First-principles data

When an ordered monolayer of the alcohol C4H10O (R-OH → RO* + H*, R = butyl, H* on a surface anion) on clean (1-102) facet of α-phase Al₂O₃ is calculated with BEEF-vdW on rev-vdW-DF2 geometries (remark: not checked against measurements; a small difference, which magnifies errors; at one density or more, protons moved, so the layer isn't quite the equation's product), the differential reaction energy per molecule from 2.74 to 4.11 molecules/nm² (negative = favorable) is -1.8 eV.